Computed values

formula & space group & functional & result \\
\hline
HgMnBr4 & R-3m & r2SCAN+rVV10 & calculated minimum direct band gap 2.09 eV \\
ZnBeGe$_{2}$N$_{4}$ & Pm, no. 6 & r2SCANh & calculated minimum direct band gap 3.20 eV; crystal density 5.61 g cm⁻³ \\
Y$_{3}$FeO$_{6}$ & R3, no. 146 & HSE & calculated minimum direct band gap 4.17 eV \\
LaAgTi2O6 & P4/mmm & HSE & calculated minimum direct band gap 3.66 eV; crystal density 6.27 g cm⁻³; decomposition energy ΔE$_{d}$ (compound minus competing phases) 31 meV atom⁻¹ \\